First-principles data

[phonons alone in r²SCAN, at 300 K] tetragonal SiBC2 (P-4m2, No. 115): r2SCAN electron mean free path at room temperature = 8.6 nm
[phonons alone in r²SCAN, at 300 K] hexagonal DyCuSi (P63/mmc, No. 194): r2SCAN electron mean free path at room temperature = 9.1 nm
[phonons alone in r²SCAN, at 300 K] trigonal HfTi2C3 (P-3m1, No. 164): r2SCAN electron mean free path at room temperature = 20.9 nm
[phonons alone in r²SCAN, at 300 K] cubic Li2PdAs (F-43m, No. 216): r2SCAN electron mean free path at room temperature = 4.3 nm
[phonons alone in r²SCAN, at 300 K] hexagonal Nb2AlB6 (P6/mmm, No. 191): r2SCAN electron mean free path at room temperature = 7.0 nm
[phonons alone in r²SCAN, at 300 K] rock salt scandium monoselenide (Fm-3m, No. 225): r2SCAN electron mean free path at room temperature = 1.7 nm
[phonons alone in r²SCAN, at 300 K] monoclinic divanadium hydride (V2H) (C2/m, No. 12): r2SCAN electron mean free path at room temperature = 3.9 nm
[phonons alone in r²SCAN, at 300 K] KZr5N6 (P-3m1): r2SCAN electron mean free path at room temperature = 2.6 nm
[phonons alone in r²SCAN, at 300 K] tetragonal SrCu8Au4Zn (I4/mcm, No. 140): r2SCAN electron mean free path at room temperature = 15.9 nm
[phonons alone in r²SCAN, at 300 K] orthorhombic NdB2C (Pmma, No. 51): r2SCAN electron mean free path at room temperature = 8.6 nm
[phonons alone in r²SCAN, at 300 K] DyCu2Al2 (I4/mmm): r2SCAN electron mean free path at room temperature = 9.3 nm
[phonons alone in r²SCAN, at 300 K] Zr3AlC3 (P63/mmc): r2SCAN electron mean free path at room temperature = 7.7 nm
[phonons alone in r²SCAN, at 300 K] rhombohedral Ti3BeB5 (R32, No. 155): r2SCAN electron mean free path at room temperature = 18.8 nm
[phonons alone in r²SCAN, at 300 K] Ca2Cu9Au (Immm): r2SCAN electron mean free path at room temperature = 16.9 nm
[phonons alone in r²SCAN, at 300 K] Na2Li2Zn15 (R-3m): r2SCAN electron mean free path at room temperature = 9.5 nm
[phonons alone in r²SCAN, at 300 K] hexagonal HfRuP (P-62m, No. 189): r2SCAN electron mean free path at room temperature = 1.0 nm
[phonons alone in r²SCAN, at 300 K] hexagonal ScTiNbB6 (P63/mmc, No. 194): r2SCAN electron mean free path at room temperature = 30.4 nm
[phonons alone in r²SCAN, at 300 K] cubic rhodium ditelluride (RhTe2) (Pa-3, No. 205): r2SCAN electron mean free path at room temperature = 4.0 nm
[phonons alone in r²SCAN, at 300 K] Ni3PdSi4 (P21/m): r2SCAN electron mean free path at room temperature = 10.1 nm
[phonons alone in r²SCAN, at 300 K] trigonal Pd3Au2Cd (P-3m1, No. 164): r2SCAN electron mean free path at room temperature = 45.9 nm
[phonons alone in r²SCAN, at 300 K] tetragonal MgRu2Ir3 (P4mm, No. 99): r2SCAN electron mean free path at room temperature = 5.3 nm
[phonons alone in r²SCAN, at 300 K] trigonal DyGaTe (P-3m1, No. 164): r2SCAN electron mean free path at room temperature = 6.8 nm
[phonons alone in r²SCAN, at 300 K] tetragonal DyScHfRu3 (P4mm, No. 99): r2SCAN electron mean free path at room temperature = 19.4 nm
[phonons alone in r²SCAN, at 300 K] orthorhombic LuNi2Cu2Be (Cmmm, No. 65): r2SCAN electron mean free path at room temperature = 10.8 nm